LDA gives TiWC (#156) (remark: doubtful: it includes the strain energy of another functional's geometry) a formation energy of -0.50 eV per atom.